Calculated properties

| Formula | Symmetry | Method | Chlorine K-edge XANES linear dichroic signal [Mb] | Energy of the first Cl K-edge peak below the conduction band minimum (BSE) [eV] |
|---|---|---|---|---|
| Li5PSe4Cl2 | Amm2, #38 | BSE on r2SCAN | 0.10 | -4.0 |
| paralaurionite (PbOHCl) | - | BSE on r2SCAN | 0.14 | -0.3 |